DFT results

Calculations on the ordered GeS0.5Te0.5(010) surface in P21/m, no. 11 (8.0 Å thick) with DFT-PBEsol yield an IP of 4.61 eV. With DFT-r2SCAN, we obtain for the AgZnInTe3(010) surface in Cm, no. 8 (6.7 Å thick) an IP of 5.30 eV. Calculations on a sheet of ordered In0.75Ga0.25Se0.75S0.25 in Pmc21, no. 26 (2-layer stack) with DFT (LDA) yield an IP of 5.95 eV. With HISS+SOC, we obtain for the stannite Ag2CdGeSe4(100) surface (8.8 Å thick) an IP of 6.44 eV. Calculations on a sheet of WMoSSe3 in P21/m (2 layers) with r2SCAN+D3(BJ) yield an IP of 5.04 eV. With HSE12s, we obtain for a sheet of BaPb2C2O6F2 in R-3m, no. 166 (1-layer) an IP of 6.30 eV. With DFT-HSE06, we obtain for the Fr2HgF2Cl2(100) surface in I4/mmm, no. 139 (5.0 Å thick) an IP of 6.67 eV. With DFT-HSE06, we obtain for a (100) film of Rb2MgHF3 (~10 Å slab cut parallel to {100} of the tetragonal parent structure, with Tl occupying the outermost Rb sites) an IP of 5.76 eV.